Computed values

Task: estimate the GGA-PBEsol result for Ba2SrY in Pmmm (remark: without LO-TO splitting).
Answer: highest zone-center phonon 107 cm-1

Q: What does N12 give for CsRb2Br3 in P-3m1 (remark: without LO-TO splitting)?
A: The highest zone-center phonon is 110 cm-1.